Simulation summary

Ag2Se [Pn-3m] was studied in PBE0, where its calculated Eg (direct) equals 3.019 eV. When Ag2Se (P212121) is measured, the band gap is 0.07 eV (approximate).

ordered Ga0.25Al0.75Sb0.5As0.5 [Pm, monoclinic] (ε_[010] = +2%, uniaxial) was studied in DFT (r2SCAN), where its cell volume per atom equals 26.3 Å³ per atom.

Al3PAs2 [P3m1, trigonal] (under biaxial strain of +1.5% in the (0001) plane) was studied in DFT (r2SCAN), where its cell volume per atom equals 22.6 Å³ per atom.

rock-salt zirconium carbide was studied in revPBE, where its D(E) averaged from about 0.2 eV below to about 0.2 eV above EF equals 0.153 states/eV per atom and its ⟨vF⟩ equals 5.632 10⁵ m/s.

MgTm2Fe2 [P4/mbm, tetragonal] was studied in DFT-PBE, where its cell volume per atom equals 20.3 Å³ per atom.

Within PBE+D3(BJ), HfZrSnS6 [P3m1, trigonal] (under biaxial strain of -2% in the (0001) plane) is found to have a calculated Eg (direct) of 1.363 eV.

Cs3RbCr2O5 [Cm] was studied in PBE+U, where its cell volume per atom equals 29.6 Å³ per atom.

Within DFT-PBEsol, SiIn [I-4m2, tetragonal] is found to have a D(E) averaged from about 0.2 eV below to about 0.2 eV above EF of 0.471 states/eV per atom and a ⟨vF⟩ of 10.45 10⁵ m/s.

Within DFT (r2SCAN), BaSnZr2O6 [I-42m] is found to have a ΔHf of -3.06 eV atom⁻¹.

Within LAK, TiNiCuAl [P4mm, tetragonal] is found to have a D(E) averaged from about 0.2 eV below to about 0.2 eV above EF of 0.572 states/eV per atom, a ⟨vF⟩ of 4.231 10⁵ m/s, a spin polarisation in the vicinity of the Fermi level of 18.79 % and a max. atomic spin moment ms of 0.643 μB.

Within RPBE, Cu2ScAlO4 [P-3m1, trigonal] is found to have a cell volume per atom of 12.0 Å³ per atom.

Within DFT-PBEsol, TiNiSi2 [P4/mmm, tetragonal] (biaxially strained by +3% in the (001) plane, cell otherwise fixed) is found to have a ⟨dNN⟩ of 2.617 angstrom, a minimum distance from Ti to its nearest neighbors of 2.617 angstrom and a maximum first-shell bond length around titanium of 2.749 angstrom.

Within SevenNet-0+D3(BJ) (machine-learned potential), MoSSe [P-6m2, hexagonal] is found to have a cell volume per atom of 18.6 Å³ per atom.

Within mBJ, ordered Ba0.5Sr0.5TiO3 [I4mm, tetragonal] (sheared by +1.5% between the [001] and [100] axes) is found to have a calculated Eg of 3.01 eV. In experiments on Ba0.5Sr0.5TiO3 (alloy, Pm-3m), the optical gap is 3.05 eV (film, spin-coated at 5500 rpm on Si, annealed at 850 C, Tauc plot from reflectance).

Fe2Co7Pt [P3m1, trigonal] was studied in DFT (r2SCAN), where its D(E) averaged from about 0.2 eV below to about 0.2 eV above EF equals 0.828 states/eV per atom, its spin polarisation in the vicinity of the Fermi level equals -67.79 % and its max. atomic spin moment ms equals 2.829 μB.

Within DFT-PBE, ordered In0.5Ga1.5O3 [Cm, monoclinic] (remark: doubtful) is found to have an orientationally averaged effective hole mass (harmonic average) of 0.657 m_e.